Simulation summary

When GaAlSe3 (space group Cmc21) is calculated with r²SCAN+D3(BJ), the volume is 23 Å³/atom. We ran DFT (PBEsol) on Co2IrPtAl12 (space group Pm) and found that its volume is 15 Å³/atom. When Mg3La2Pd2 (space group No. 12) is calculated with r2SCAN meta-GGA, the volume is 24 Å³/atom. When Mg2AgGaSe4 (space group No. 121) is calculated with DFT-LDA, the volume is 24 Å³/atom.